First-principles data

Ni<sub>3</sub>Al<sub>2</sub> (P4/mmm, tetragonal) (biaxially strained by +0.75% in the (001) plane) was studied in GGA-PBE, where its net magnetic moment equals 0.02 μB per atom.
La2RuAl8 (P4/mmm) was studied in GGA-PBE, where its formation energy equals -0.40 eV per atom.
Within AM05+U, EuPbTi<sub>2</sub>O<sub>6</sub> (I-42m, tetragonal) (using the BaEuTi<sub>2</sub>O<sub>6</sub> cell parameters) is found to have a net magnetic moment of 0.70 μB per atom.
Li2CuAs (Fm-3m) (on the lattice of Li2NaAs) was studied in DFT-LDA, where its density of states within about 0.2 eV of the Fermi level equals 0.347 states/eV per atom and its mean Fermi velocity equals 5.346 10⁵ m/s.